Computed values

Q: What does DFT-PBEsol give for K₂Sb₂ZrS₆ (P-3)?
A: The C33 is 47.76 GPa and the C44 is 11.81 GPa.

Q: What does DFT-PBEsol give for lanthanum ferrite (R-3c) (at 12 GPa)?
A: The DOS near E_F (about ±0.2 eV) is 0.522 states/eV per atom, the spin polarisation of the electronic states near the Fermi level is -66.50 % and the maximum site-projected spin moment is 2.348 μ_B.
In the lab, LaFeO3 (Pnma) at ambient pressure shows an ordered moment of 4.6 μB (for Fe).

Q: What does MEAM (force field) give for FeCoNi (P3m1) (+2% uniaxial strain along [0001])?
A: The strain-induced change in total energy is 3.536 meV per atom and the uniaxial stress σ (positive in tension) is 5.001 GPa.

Task: estimate the PET-OMAD-S (machine-learned potential) result for ScInN₂ (R-3m) (-1.2% biaxial strain in the (0001) plane).
Answer: strain-induced change in total energy 4.589 meV per atom and mean in-plane normal stress in the tension-positive convention -5.278 GPa